{"formula": "Al3Au4Sn", "sg": "Im-3m", "xc": "DFT (LDA)", "remark": "doubtful: it includes the strain energy of another functional's geometry", "ΔEf [eV/atom]": -0.1}
{"formula": "GaSBr", "sg": "#31", "xc": "BEEF-vdW", "ΔEf [eV/atom]": -0.9}
{"formula": "Sr2Mg3O5", "sg": "#71", "xc": "DFT-r2SCAN", "ΔEf [eV/atom]": -2.8}
{"formula": "Bi4As2Se3S", "sg": "#8", "xc": "MACE-MPA-0 (machine-learned potential)", "ΔEf [eV/atom]": -0.2}
{"formula": "Hf3TaCN3", "sg": "#221", "xc": "DFT-PBEsol", "ΔEf [eV/atom]": -1.5}
{"formula": "TlBiCl6", "sg": "P312", "xc": "rVV10", "ΔEf [eV/atom]": -1.0}
{"formula": "PbCdSn2Sb4", "sg": "#82", "xc": "r2SCAN+SOC", "ΔEf [eV/atom]": 0.1}
{"formula": "Sr2GeS4", "sg": "P21/m", "xc": "DFT-HSE06", "remark": "doubtful: it includes the strain energy of another functional's geometry", "ΔEf [eV/atom]": -1.5}